First-principles data

TiO2(101) (anatase, clean surface), S atom (bonded to 2 C, and to Ti of the surface) of intact adsorbed thiophene, surface coverage 0.86 nm⁻²
functional: r2SCAN ΔSCF on r2SCAN+rVV10 geometries
remark: its lab check passed, but had no case like this
BE(S 2p3/2) relative to E_vac of the surface prior to adsorption (single-line experimental calibration): 169.48 eV

bare InAs(110), S atom (in SH; bonded to H, and to In of the surface) of the adsorbed product of the step H2S → SH* + H* (H2S dissociates at a bond to H), coverage 0.64 per nm²
functional: r2SCAN ΔSCF on r2SCAN+rVV10 geometries
remark: its lab check passed, but had no case like this; the product may have lower forms
BE(S 2p3/2) relative to E_vac of the surface prior to adsorption (single-line experimental calibration): 166.01 eV